Calculations on ZrGa on a beryllium telluride (001) substrate with r²SCAN with HSE06 band edges (remark: this method failed its lab check) yield an n-type Schottky barrier height of 1.94 eV and a p-type Schottky barrier height of 0.47 eV.

Calculations on the SiGe–a-Nb₀.₇Si₀.₃O₂.₃₅ interface with r²SCAN with hybrid band edges (remark: a learned potential made the glass; this method failed its lab check) yield a conduction band offset (Nb₀.₇Si₀.₃O₂.₃₅ relative to SiGe) of 0.455 eV and a valence band offset (SiGe relative to Nb₀.₇Si₀.₃O₂.₃₅) of 4.378 eV.

Calculations on CoGa on an InGaP₂(001) substrate with r²SCAN with HSE06 band edges (remark: this method failed a lab check: a barrier's change between two contacts on one III–V crystal; this method failed a lab check: a barrier's change between two nitrides or other such compounds on Si or Ge) yield an n-type Schottky barrier height of 0.81 eV and a p-type Schottky barrier height of 0.92 eV.

With r²SCAN with HSE06 band edges, we obtain for osmium on an aluminum arsenide (110) substrate (remark: this method failed a lab check: a barrier's change between two contacts on one III–V crystal; this method failed a lab check: a barrier's change between two nitrides or other such compounds on Si or Ge) an n-type Schottky barrier height of 0.89 eV and a p-type Schottky barrier height of 1.11 eV.

With r²SCAN with HSE06 band edges, we obtain for ZrNi₃ on a silicon(100) substrate (remark: this method failed its lab check) an n-type Schottky barrier height of 0.42 eV and a p-type Schottky barrier height of 0.70 eV.

With r²SCAN+rVV10 with HSE06 band edges, we obtain for Pnma ZrGe(010) on I41/amd TiO2(101) (remark: this method failed a lab check: a barrier's change between two metals on one substrate) an n-type Schottky barrier height of 0.16 eV and a p-type Schottky barrier height of 3.43 eV.

Calculations on the ThNi₂(101̄0)/tetragonal germanium dioxide (100) interface with r²SCAN+rVV10 with HSE06 band edges (remark: this method failed a lab check: a barrier's change between two metals on one substrate) yield an n-type Schottky barrier height of -0.09 eV and a p-type Schottky barrier height of 3.84 eV.

Calculations on Nb₂AlC on an α-Ga₂O₃(0001) substrate with r²SCAN with HSE06 band edges (remark: this method failed its lab check) yield an n-type Schottky barrier height of -0.01 eV and a p-type Schottky barrier height of 4.63 eV.

With r²SCAN with HSE06 band edges, we obtain for HfPd₃ on a c-BN(001) substrate (remark: this method failed its lab check) an n-type Schottky barrier height of 3.56 eV and a p-type Schottky barrier height of 2.22 eV.

With r²SCAN+rVV10 with HSE06 band edges, we obtain for the zirconium trialuminide (001)/c-BN(100) interface (remark: this method failed a lab check: a barrier's change between two metals on one substrate) an n-type Schottky barrier height of 2.07 eV and a p-type Schottky barrier height of 3.72 eV.

With r²SCAN+rVV10 with HSE06 band edges, we obtain for a thallium(0001)/lanthanum aluminate (101̄4) stack an n-type Schottky barrier height of 1.28 eV.

With r²SCAN with HSE06 band edges, we obtain for TiCu₂Al on an InGaAs₂(001) substrate (remark: this method failed its lab check) an n-type Schottky barrier height of -0.15 eV and a p-type Schottky barrier height of 0.67 eV.

Calculations on trinickel silicide on a 3C-SiC(110) substrate with r²SCAN with HSE06 band edges (remark: this method failed its lab check) yield an n-type Schottky barrier height of 0.70 eV and a p-type Schottky barrier height of 1.52 eV.

With r²SCAN+rVV10 with HSE06 band edges, we obtain for the Ti₃B₄(001)/potassium iodide (100) interface (remark: this method failed a lab check: a barrier's change between two metals on one substrate) an n-type Schottky barrier height of 0.31 eV and a p-type Schottky barrier height of 4.40 eV.

Calculations on a zinc(0001)/magnesium fluoride (110) stack with r²SCAN+rVV10 with HSE06 band edges yield an n-type Schottky barrier height of 2.40 eV.

Calculations on the CuAl(112̄)/SrBiO₃(101̄) interface with r²SCAN+rVV10 with HSE06 band edges (remark: this method failed a lab check: a barrier's change between two metals on one substrate) yield an n-type Schottky barrier height of 0.18 eV and a p-type Schottky barrier height of 0.91 eV.

Calculations on YGa₂ on a N-terminated diamond(111) substrate with r²SCAN with HSE06 band edges (remark: this method failed its lab check) yield an n-type Schottky barrier height of 0.51 eV and a p-type Schottky barrier height of 4.79 eV.

Calculations on rhodium on an AlGaAs₂(001) substrate with r²SCAN with HSE06 band edges (remark: this method failed a lab check: a barrier's change between two contacts on one III–V crystal; this method failed a lab check: a barrier's change between two nitrides or other such compounds on Si or Ge) yield an n-type Schottky barrier height of 1.09 eV and a p-type Schottky barrier height of 0.65 eV.

With r²SCAN with HSE06 band edges, we obtain for ZrIr2 on AlN(0001) (remark: this method failed its lab check) an n-type Schottky barrier height of 2.70 eV and a p-type Schottky barrier height of 2.91 eV.

With r²SCAN with HSE06 band edges, we obtain for lanthanum monosilicide on a β-Ga₂O₃(100) substrate (remark: this method failed its lab check) an n-type Schottky barrier height of -0.10 eV and a p-type Schottky barrier height of 4.29 eV.

Calculations on Fm-3m Co(111) on P-3c1 Mg4Nb2O9(0001) with r²SCAN+rVV10 with HSE06 band edges (remark: this method failed a lab check: a barrier's change between two metals on one substrate) yield an n-type Schottky barrier height of 2.35 eV and a p-type Schottky barrier height of 2.90 eV.

Calculations on the indium(101)/trigonal germanium dioxide (101̄0) interface with r²SCAN+rVV10 with HSE06 band edges (remark: this method failed a lab check: a barrier's change between two metals on one substrate) yield an n-type Schottky barrier height of 1.79 eV and a p-type Schottky barrier height of 3.64 eV.

Calculations on the ZrRu(111)/barium disilicate (100) interface with r²SCAN+rVV10 with HSE06 band edges (remark: this method failed a lab check: a barrier's change between two metals on one substrate) yield an n-type Schottky barrier height of 0.85 eV and a p-type Schottky barrier height of 5.84 eV.

With r²SCAN with HSE06 band edges, we obtain for Sc₃Si₅ on an InAlP₂(110) substrate (remark: this method failed a lab check: a barrier's change between two contacts on one III–V crystal; this method failed a lab check: a barrier's change between two nitrides or other such compounds on Si or Ge) an n-type Schottky barrier height of 0.81 eV and a p-type Schottky barrier height of 1.42 eV.